DFT results

[r2SCAN+rVV10] Pd20Te7(11-20) on trigonal La2O3(0001) (remark: this method failed a lab check: work of separation): work of separation W_sep = 0.88 J/m^2
[r2SCAN meta-GGA] Ge_Si at the NiSi(010)/Si(001) interface, 1.69×10¹⁴ atoms/cm² (remark: an idealized interface; this method failed its lab check): total energy with the impurity replacing Si in the interior of Si minus that with it at the main interface site = 0.02 eV, relative energy (Si site in the 7th atomic layer of Si vs. main interface site) = 0.02 eV, substitutional impurity energy in the third atomic plane of silicon, referenced to the principal interface site = 0.00 eV, energy at the substitutional site in the second Si atomic layer relative to the main interface site = 0.01 eV, substitutional impurity energy in the first atomic plane of silicon, referenced to the principal interfacial site = 0.00 eV, energy difference ΔE (Si site in the bulk-like region of NiSi minus main interfacial site) = 0.46 eV
[r2SCAN+rVV10] BaAgP(10-10) on CdTe(100): work of separation W_sep = 0.77 J/m^2, minimum atom–atom distance between film and substrate = 2.59 Å, interface dipole (ID) = -0.36 eV
[r2SCAN meta-GGA] a-Ta0.6P0.4O2.5–Si interface (remark: a learned potential made the glass; this method failed its lab check): density of the insulating layer = 4.728 g cm⁻³, ε_∞ of the gate dielectric = 3.020
[r2SCAN+rVV10] PtGe(001) on AlAs(100) (remark: this method failed a lab check: work of separation): work of separation W_sep = 1.75 J/m^2
[r2SCAN+rVV10] CoSi2(111) on Ni2In3(0001): work of separation W_sep = 2.05 J/m^2, minimum atom–atom distance between film and substrate = 2.45 Å, Φ(CoSi2) − Φ(Ni2In3) = 0.85 eV
[r2SCAN with hybrid band edges] a-Mg0.7Be0.3O–4H-SiC interface (remark: a learned potential made the glass): VBO (barrier for holes from 4H-SiC into Mg0.7Be0.3O) = 2.76 eV
[a dielectric-dependent hybrid + SOC] PbTiO3/La0.5Y0.5ScO3 on La0.5Y0.5ScO3(001) (remark: this method failed a lab check: barrier for electrons): conduction band discontinuity ΔE_c (positive if higher in La0.5Y0.5ScO3) = 2.830 eV
[r2SCAN+rVV10] Ta2Ni(211) on B6P(10-11): minimum atom–atom distance between film and substrate = 2.06 Å, interface dipole (ID) = -0.95 eV
[r2SCAN+rVV10 with HSE06 band edges] AlF3(01-12)/SiO2(001) (P4_12_12) heterostructure: valence band discontinuity ΔE_v (positive if higher in AlF3) = -1.87 eV, conduction band discontinuity ΔE_c (positive if higher in AlF3) = 1.32 eV
[r2SCAN with HSE06's opening] amorphous SiO2/largely crystalline HfO2 with a mixed oxide layer of 50% Ho and 50% W (remark: a learned potential made the glass; 4f levels left out): calculated energy gap of the slab = 3.935 eV
[a dielectric-dependent hybrid + SOC] PbHf0.75Ti0.25O3/Ba0.5Ca0.5Hf0.25Sn0.75O3 interface, (001) orientation, at the in-plane lattice constant of PbHf0.75Ti0.25O3: valence band discontinuity ΔE_v (positive if higher in PbHf0.75Ti0.25O3) = 1.508 eV, calculated bandgap of PbHf0.75Ti0.25O3 = 3.374 eV, calculated bandgap of Ba0.5Ca0.5Hf0.25Sn0.75O3 = 5.031 eV
[r2SCAN meta-GGA] Nb3Fe gate electrode on a-Al2O3 (remark: a learned potential made the glass; this method failed a lab check: effective work function on HfO₂): metal gate effective work function = 3.928 eV
[r2SCAN+rVV10] BaSrTi2O6(110) [perovskite (100)] on Ba2NF(10-14): work of separation W_sep = 3.10 J/m^2, minimum atom–atom distance between film and substrate = 1.82 Å, interface dipole (ID) = 2.56 eV
[r2SCAN+rVV10] CuPd(110)/MoO2(010): work of separation W_sep = 1.01 J/m^2, min(W_sep, 2γ_metal) = 1.01 J/m^2, contact angle = 119 deg, interfacial spacing d = 1.82 Å
[r2SCAN+rVV10 with HSE06 band edges] Ag3Sn(001) on a ZrSiO4(110) substrate (remark: this method failed a lab check: a barrier's change between two metals on one substrate): n-type barrier height = 1.85 eV, p-type barrier height = 4.64 eV